Calculated properties

## thermal ALD of CuAl2 on Al-terminated θ-CuAl2(001) from [Cu(Me-amd)]2, then Al(CH3CH(CH2)CH3)3, doses: 10 Pa for 2 s then 100 Pa for 10 s, with 5 s purges, Me-amd: N,N'-dimethylacetamidinate
a mean-field microkinetic model on optB88-vdW//rev-vdW-DF2 (worse than guessing on published processes) results
remark: this model missed its lab check; growth from the precursor alone may be false; the precursor already loosens a ligand as it lands; the model has no sink for the precursor's carbon, so any that stays limits growth; saturation is unsure, as dense layers rebuild the surface; growth, off the film's composition, with solid AlN favoured; the co-reactant alone keeps depositing its own metal; not yet steady
net areal density of Al atoms added per cycle at 300 °C: 0.087 atoms/nm²
net areal density of Cu atoms added per cycle at 300 °C: 0.19 atoms/nm²

## thermal ALD of CoAl from the cobalt diazadiene precursor Co(iPr-dad)2, followed by AlI₃ and finally H₂, on the Al/Co termination of CoAl(110), doses: 10 Pa for 2 s then 100 Pa for 10 s then 100 Pa for 10 s, with 5 s purges, iPr-dad: 1,4-diisopropyl-1,4-diazabutadiene
a mean-field microkinetic model on rev-vdW-DF2 (worse than guessing on published processes) results
remark: this model missed its lab check; the model has no sink for the precursor's carbon, so any that stays limits growth; no growth of CoAl, with solid AlN favoured; that may be false, as this functional puts deposition too far uphill; not yet steady
net areal density of Al atoms added per cycle at 200 °C: 0.010 atoms/nm²
net areal density of Co atoms added per cycle at 200 °C: 0.010 atoms/nm²

## thermal ALD of RuAl on Al-terminated RuAl(100) from Ru(acac)2(CO)2, then Al(C2H5)3, doses: 10 Pa for 2 s then 100 Pa for 10 s, with 5 s purges, acac: acetylacetonate
a mean-field microkinetic model on optB88-vdW//rev-vdW-DF2 (worse than guessing on published processes) results
remark: this model missed its lab check; the model has no sink for the precursor's carbon, so any that stays limits growth; no growth of RuAl, with solid C favoured; that may be false, as this functional puts deposition too far uphill
net areal density of Al atoms added per cycle at 100 °C: 0.00 atoms/nm²
net areal density of Ru atoms added per cycle at 100 °C: 0.00 atoms/nm²

## thermal ALD cycle ScBr₃ → purge → AlCl₃ → purge → H₂ → purge for Al₃Sc on the Al/Sc-terminated (111) surface of Al₃Sc, doses: 10 Pa for 2 s then 100 Pa for 10 s then 100 Pa for 10 s, with 5 s purges
a mean-field microkinetic model on rev-vdW-DF2 (worse than guessing on published processes) results
remark: this model missed its lab check; saturation is unsure, as dense layers rebuild the surface; no growth of Al3Sc, with solid ScCl3 favoured; that may be false, as this functional puts deposition too far uphill; growth may be false, as a reactant would probably just condense
net areal density of Al atoms added per cycle at 100 °C: 0.00 atoms/nm²
net areal density of Sc atoms added per cycle at 100 °C: 0.00 atoms/nm²

## thermal ALD of RhAl on Al/Rh-terminated RhAl(110) from RhCp(CO)2, then Al(N(CH3)2)3, then H2, doses: 10 Pa for 2 s then 100 Pa for 10 s then 100 Pa for 10 s, with 5 s purges
a mean-field microkinetic model on r2SCAN+rVV10//rev-vdW-DF2 (worse than guessing on published processes) results
remark: this model missed its lab check; the model has no sink for the precursor's carbon, so any that stays limits growth; self-limited growth; the cycles swing, perhaps falsely, and their mean is taken
net areal density of Al atoms added per cycle at 300 °C: 4.2 atoms/nm²
net areal density of Rh atoms added per cycle at 300 °C: 4.2 atoms/nm²
net areal density of Al atoms added per cycle at 400 °C: 6.7 atoms/nm²
net areal density of Rh atoms added per cycle at 400 °C: 5.5 atoms/nm²

## three-step thermal ALD of Al₃Ti with TiBr₄, AlCl₃ and H₂ pulses, in that order, on Al-terminated Al₃Ti(110), doses: 10 Pa for 2 s then 100 Pa for 10 s then 100 Pa for 10 s, with 5 s purges
a mean-field microkinetic model on rev-vdW-DF2 (worse than guessing on published processes) results
remark: this model missed its lab check; saturation is unsure, as dense layers rebuild the surface; etching; that may be false, as this functional puts deposition too far uphill
net areal density of Al atoms added per cycle at 300 °C: -3.4 atoms/nm²
net areal density of Ti atoms added per cycle at 300 °C: -1.1 atoms/nm²

## ABC-type thermal ALD of NiAl on Al/Ni-terminated NiAl(110) (A = Ni(Me-amd)2, B = Al(CH₃)₃, C = H₂), doses: 10 Pa for 2 s then 100 Pa for 10 s then 100 Pa for 10 s, with 5 s purges, Me-amd: N,N'-dimethylacetamidinate
a mean-field microkinetic model on RPBE//rev-vdW-DF2 (worse than guessing on published processes) results
remark: this model missed its lab check; growth from the precursor alone may be false; the precursor already loosens a ligand as it lands; the model has no sink for the precursor's carbon, so any that stays limits growth; unlimited, CVD-like growth from an endless supply of gas, off the film's composition, with solid C favoured
net areal density of Al atoms added per cycle at 300 °C: 0.0066 atoms/nm²
net areal density of Ni atoms added per cycle at 300 °C: 7.1 atoms/nm²
net areal density of Al atoms added per cycle at 400 °C: 1.1 atoms/nm²
net areal density of Ni atoms added per cycle at 400 °C: 2.0 atoms/nm²

## thermal ALD of Al3Ta on Al-terminated Al3Ta(110) from TaF5, then Al(CH3)3, doses: 10 Pa for 2 s then 100 Pa for 10 s, with 5 s purges
a mean-field microkinetic model on r2SCAN+rVV10//rev-vdW-DF2 (worse than guessing on published processes) results
remark: this model missed its lab check; saturation is unsure, as dense layers rebuild the surface; no growth of Al3Ta; that may be false, as this functional puts deposition too far uphill; not yet steady
net areal density of Al atoms added per cycle at 100 °C: -0.035 atoms/nm²
net areal density of Ta atoms added per cycle at 100 °C: 0.021 atoms/nm²

## thermal ALD of TiAl on Al-terminated γ-TiAl(110) from TiCl4, then Al(CH3CH(CH2)CH3)3, doses: 10 Pa for 2 s then 100 Pa for 10 s, with 5 s purges
a mean-field microkinetic model on RPBE//rev-vdW-DF2 (worse than guessing on published processes) results
remark: this model missed its lab check; saturation is unsure, as dense layers rebuild the surface; no growth of TiAl; that may be false, as this functional puts deposition too far uphill
net areal density of Al atoms added per cycle at 100 °C: -0.019 atoms/nm²
net areal density of Ti atoms added per cycle at 100 °C: -0.019 atoms/nm²

## thermal ALD of IrAl on Al/Ir-terminated IrAl(110) from Ir(C2H4)2Cp, then Al(CH3)2Cl, then H2, doses: 10 Pa for 2 s then 100 Pa for 10 s then 100 Pa for 10 s, with 5 s purges
a mean-field microkinetic model on RPBE//rev-vdW-DF2 (worse than guessing on published processes) results
remark: this model missed its lab check; the model has no sink for the precursor's carbon, so any that stays limits growth; no growth of IrAl, with solid C favoured; that may be false, as this functional puts deposition too far uphill
net areal density of Al atoms added per cycle at 400 °C: 0.00 atoms/nm²
net areal density of Ir atoms added per cycle at 400 °C: 0.00 atoms/nm²